Compound & Space group & System & Theory & Remark & Result \\
\hline
Ag2Au2Sr & I4/mmm & - & r2SCAN & - & density of states within about 0.2 eV of the Fermi level 0.357 states/eV per atom \\
AgRb2Br3Cl & Amm2 & neutral v(Cl), 28-atom simulation cell, with respect to the elemental phases & HSE06 & doubtful: it includes the strain energy of another functional's geometry & defect formation energy 0.6 eV \\
ordered In0.6Ga0.4P(100) surface & I-4m2 & t_film = 8.0 Å & LDA & - & ionization energy 5.3 eV \\
K2SrCr2O8 & R-3m & neutral K vacancy, 26-atom cell & DSH & doubtful & calculated widest gap near the Fermi level 2.404 eV; calculated gap between filled and empty levels 2.404 eV; net spin moment of the cell 1 μB; largest spin moment on one atom 1.060 μB \\
TiNiCo6 & Fm-3m & - & MACE-MPA-0 (machine-learned potential) & - & energy of formation -0.1 eV/atom \\
La4Te2SeS & P2/m & neutral v(La) (next to 1 S, 2 Se and 3 Te), 32-atom simulation cell, with respect to the elemental phases & HSE06 & doubtful: it includes the strain energy of another functional's geometry & defect formation energy 2.1 eV \\
W2FeLiO8 & C2/c & Ti(Fe), 1 of 4 replaced & DD-PBE0 & not the ground state & calculated gap between filled and empty levels 0.000 eV; net spin moment of the cell 14 μB; largest spin moment on one atom 3.954 μB \\
In9Ir2Ba & P6/mmm & Ru(Ir), 1 of 4 replaced & BLYP & doubtful: it includes the strain energy of another functional's geometry & substitution energy 0.2 eV \\